Computed values

| formula | system | functional | remark | ¹⁷O quadrupole coupling C_Q (eQV_zz/h) [MHz] |
|---|---|---|---|---|
| reduced-density amorphous InGaZnO4 (ρ = 5.53 g cm⁻³) | O atom (bonded to 2 In and 2 Ga; 3.17 Å from the defect) at an O vacancy (charge 0; the missing O was bonded to 2 In and 1 Zn; nearest metals In at 1.6 Å, In at 1.9 Å, Zn at 3.4 Å, Zn at 3.4 Å and Zn at 3.5 Å) | LAK on r2SCAN geometries | such values missed their lab check; a learned potential made the glass; the sign means little, as η is near 1 | 2.39 |